Computed values

r²SCAN+rVV10//rev-vdW-DF2 gives SiF3I adsorbed on Mo/Si-terminated tetragonal MoSi2(110) (remark: the same calculation in rev-vdW-DF2 missed its lab check on binding energies) a harmonic Gibbs free energy of adsorption at 10 Pa and 200 °C of 0.40 eV, a harmonic Gibbs free energy of adsorption at 10 Pa and 300 °C of 0.64 eV and a harmonic Gibbs free energy of adsorption at 10 Pa and 400 °C of 0.87 eV.
scalar-relativistic r²SCAN gives an isolated neutral B–Ir atom pair (lowest-energy state found, separate α and β spatial orbitals) a net number of unpaired electrons at 0.2 Å of 0.00, a net number of unpaired electrons at 0.25 Å of 0.00, a net number of unpaired electrons at 0.3 Å of 0.00, a net number of unpaired electrons at 0.35 Å of 0.00, a net number of unpaired electrons at 0.4 Å of 0.00 and a net number of unpaired electrons at 0.45 Å of 0.00.
DFT-HSE06 predicts that H at an interstitial site (H$_{i}$) in monoclinic zirconium oxide (P2$_1$/c) (charge 0, spin 1/2, about C1 symmetry, nucleus: O with 4 Zr at 2.15 to 2.29 Å, 2.15 Å from the atom with the most spin) (remark: this charge is never the stable one) has a ¹⁷O isotropic hyperfine coupling constant of 0.69 MHz, an axial component of the ¹⁷O hyperfine tensor, (A∥ − A$_{iso}$)/2 of -6.54 MHz, a site spin magnetisation (Voronoi-cell integration) of 0.075 electrons and an atomic p spin population ρ$_p$ (PAW sphere) of 0.016 electrons.
optB88-vdW//rev-vdW-DF2 gives the reaction RuH* → Ru* + H* on Ru/Si-terminated CsCl-type RuSi(110) (remark: the same calculation in rev-vdW-DF2 missed its lab check) an activation barrier relative to the adsorbed reactant of 0.47 eV.
r²SCAN + T-matrix and Boltzmann transport predicts that V_O in indium gallium zinc oxide (R3m) (1×10^20 uncharged defects per cm³ at oxygen positions with 1 Ga and 3 In in the first shell, ordered lattice) (remark: this method missed its lab check; the real, disordered material conducts heat much less well; a lower structure may have been missed; this charge state may not be the stable one) has a mean phonon relaxation rate due to defect scattering at 0.5 THz of 0.074 ns⁻¹, a mean phonon relaxation rate due to defect scattering at 1 THz of 1.3 ns⁻¹, a mean phonon relaxation rate due to defect scattering at 1.5 THz of 9.8 ns⁻¹, a mean phonon relaxation rate due to defect scattering at 2 THz of 120 ns⁻¹, a mean phonon relaxation rate due to defect scattering at 3 THz of 64 ns⁻¹ and a mean phonon relaxation rate due to defect scattering at 4 THz of 83 ns⁻¹.
DFT-HSE06 predicts that Co at an interstitial site (Co$_{i}$) in monoclinic hafnium dioxide (P2$_1$/c) (charge +2, spin 1/2, about Ci symmetry, nucleus: O with 4 Hf at 2.17 to 2.23 Å, 3.1 Å from the atom with the most spin, mean of 2 alike) has a ¹⁷O isotropic hyperfine coupling constant of -0.36 MHz, an axial component of the ¹⁷O hyperfine tensor, (A∥ − A$_{iso}$)/2 of -0.56 MHz, an e²qQ/h for ¹⁷O of -0.63 MHz, an asymmetry of the EFG tensor of 0.73, a site spin magnetisation (Voronoi-cell integration) of 0.001 electrons and an atomic p spin population ρ$_p$ (PAW sphere) of 0.001 electrons.
DFT-r2SCAN gives interstitial H near the interface of amorphous Al2O3 on β-Ga2O3(-201) (amorphous Al$_2$O$_3$ layer, 5.3 Å away from interface 1, bonded to 1 oxygen when the charge is +1 and to 2 aluminum when it is -1) (remark: one site in one model; the same calculation in HSE06 missed its lab check) a U_eff = E(q+1) + E(q−1) − 2E(q) at q = 0 of -3.85 eV.
DFT-r2SCAN predicts that an H at an O vacancy site in amorphous Ga Zn oxide with Ga and Zn in the atomic ratio 1:2 (one H–Ga bond (1.68 Å) and one H–Zn bond (1.71 Å), first O neighbour of H at 2.45 Å, defect in the +1 charge state) (remark: a learned potential made the glass; this method's wavenumbers just missed their lab check) has a top harmonic frequency among the H vibrations of 1689 cm⁻¹ and a q$_{Bader}$(H) of -0.46 e.
PBEsol on rescaled r²SCAN geometries (VASP) gives Ge_Si at the (111) intrinsic stacking fault in silicon carbide (F-43m) (0 charge state, referenced to the corresponding site in the bulk) (remark: not checked against measurements) a site energy at 0.3 Å from the fault center toward the cation face (hexagonal stacking) of -0.006 eV and a segregation energy E$_{seg}$ (negative if favourable) in locally hexagonal stacking, 2.2 Å from the fault centre on the anion-face side of -0.016 eV.
DFT-PBEsol gives interstitial C at the coincidence interface of Si-terminated NiSi2(111) with Ta-terminated WC-type TaN(0001) (one solute atom per 0.88 nm², matched at 7:12 surface cells, rotated by 10.9°, TaN strained by -1% and -1%) (remark: the same calculation in r2SCAN missed its lab check; an idealized interface, with no sites tried inside the TaN; the conductor would break within itself first) a Δ(2γ_int) per solute atom in the Rice-Wang model, solute on the TaN fracture surface (negative = embrittling) of -0.82 eV.
DD-RSH-CAM predicts that N at an interstitial site (N$_{i}$) in zinc-blende aluminium phosphide (remark: a lower state may be missing; this method missed its lab check) has a highest thermodynamically stable charge state of 2 e and a minimum stable charge state of -1 e.
optB88-vdW//r²SCAN+rVV10 predicts that the reaction [C4H9O3P]H* + Ru(EtCp)2 → [C4H9O3P]Ru(EtCp)* + EtCpH (Ru(EtCp)2 = bis(ethylcyclopentadienyl)ruthenium) at a full inhibitor layer of butylphosphonic acid (bound by BuPO3H2 + OH* → PC4H10O3* + H2O; 4.7 per nm²), less one molecule per cell, on amorphous Ta2O5 with 4.7 OH per nm² (1.27 nm² cell) (remark: not checked against measurements; from a constrained structure, not a true saddle; one patch of a glass that a learned potential made; the reference layer relaxed to a lower form; the slab has a lower form) has an apparent activation energy relative to the separated reactants of -0.03 eV and a barrier height measured from the adsorbed state of 0.99 eV.